First-principles data

DFT (r2SCAN) gives AgAlSeS (space group Cc) a formation energy of -0.82 eV atom⁻¹.
r²SCAN+rVV10 predicts that Cu$_3$TaTe$_3$Se (space group R3m) has a formation energy of -0.36 eV atom⁻¹.